r2SCAN predicts that Zr6CoSn2 (P-62m) has a shear elastic modulus of 60 GPa and a Young's modulus (Y) of 153 GPa.
r2SCAN gives V3S4 (C2/m) a shear elastic modulus of 64 GPa and a Young's modulus (Y) of 154 GPa.
r²SCAN+rVV10 gives BaCaSi (Pnma) a shear elastic modulus of 21 GPa and a Young's modulus (Y) of 52 GPa.
r²SCAN+rVV10 gives wurtzite CdS a shear elastic modulus of 16 GPa and a Young's modulus (Y) of 44 GPa. Measurements on CdS (P63mc) find a shear modulus of 15 GPa and a Young's modulus of 42 GPa.
r2SCAN predicts that ErPaO4 (P4/mmm) has a shear elastic modulus of 96 GPa and a Young's modulus (Y) of 252 GPa.
r2SCAN predicts that La3Mg4Si4 (Immm) has a shear elastic modulus of 46 GPa and a Young's modulus (Y) of 112 GPa.
r²SCAN+rVV10 gives Cs6MgO4 (P63mc) a shear elastic modulus of 7 GPa and a Young's modulus (Y) of 19 GPa.
r2SCAN predicts that monoclinic Nb12WO33 has a shear elastic modulus of 68 GPa and a Young's modulus (Y) of 181 GPa.
r2SCAN gives CuAl2-type Zr2Rh a shear elastic modulus of 10 GPa and a Young's modulus (Y) of 28 GPa.
r2SCAN predicts that ScFeCo2 (R-3m) has a shear elastic modulus of 56 GPa and a Young's modulus (Y) of 149 GPa.
r²SCAN+rVV10 gives ZnHfN2 (P3m1) a shear elastic modulus of 93 GPa and a Young's modulus (Y) of 243 GPa.
r²SCAN+rVV10 predicts that AgSi2P3 (Cc) has a shear elastic modulus of 48 GPa and a Young's modulus (Y) of 123 GPa.
r2SCAN gives Ba2Sc2O5 (Ima2) a shear elastic modulus of 51 GPa and a Young's modulus (Y) of 131 GPa.
r²SCAN+rVV10 predicts that TiCrC2 (R-3m) has a shear elastic modulus of 164 GPa and a Young's modulus (Y) of 408 GPa.
r²SCAN+rVV10 predicts that SrAg2Se2 (P-3m1) has a shear elastic modulus of 19 GPa and a Young's modulus (Y) of 50 GPa.
r2SCAN gives FeCo4Ga (P3m1) a shear elastic modulus of 96 GPa and a Young's modulus (Y) of 246 GPa.
r2SCAN predicts that Pt2InSb (P-6m2) has a shear elastic modulus of 46 GPa and a Young's modulus (Y) of 125 GPa.
r2SCAN gives MnAu8 (I4/mmm) a shear elastic modulus of 17 GPa and a Young's modulus (Y) of 49 GPa.
r2SCAN predicts that Au10In3 (P63/m) has a shear elastic modulus of 18 GPa and a Young's modulus (Y) of 52 GPa.
r2SCAN gives HfCuGe (Pnma) a shear elastic modulus of 78 GPa and a Young's modulus (Y) of 199 GPa.
r2SCAN gives Ti3Se (Cmcm) a shear elastic modulus of 68 GPa and a Young's modulus (Y) of 176 GPa.
r²SCAN+U predicts that Sr4V4O11 (Pm) has a shear elastic modulus of 79 GPa and a Young's modulus (Y) of 200 GPa.
r²SCAN+rVV10 predicts that Ba3Bi2O (Pbam) has a shear elastic modulus of 19 GPa and a Young's modulus (Y) of 48 GPa.
PBEsol predicts that Hf15Ge16Sb (Cm) has a shear elastic modulus of 65 GPa and a Young's modulus (Y) of 167 GPa.
r2SCAN gives ordered CoGa0.5Al0.5 (P4/mmm) a shear elastic modulus of 107 GPa and a Young's modulus (Y) of 270 GPa.
PBEsol gives ordered Hf0.8Zr0.2N (I4/m) a shear elastic modulus of 165 GPa and a Young's modulus (Y) of 413 GPa.
r2SCAN predicts that Ca5Sn3O (I4/mcm) has a shear elastic modulus of 24 GPa and a Young's modulus (Y) of 59 GPa.
r2SCAN predicts that La2Mg3Ag9 (C222) has a shear elastic modulus of 26 GPa and a Young's modulus (Y) of 70 GPa.
r²SCAN+rVV10 predicts that HfRh4In3 (I4/mmm) has a shear elastic modulus of 77 GPa and a Young's modulus (Y) of 202 GPa.
r2SCAN gives Ti47WIn16 (Cm) a shear elastic modulus of 44 GPa and a Young's modulus (Y) of 116 GPa.
r2SCAN predicts that Ba3Sr4O7 (Immm) has a shear elastic modulus of 46 GPa and a Young's modulus (Y) of 116 GPa.
r2SCAN predicts that DyCu2Ge2 (I4/mmm) has a shear elastic modulus of 62 GPa and a Young's modulus (Y) of 157 GPa.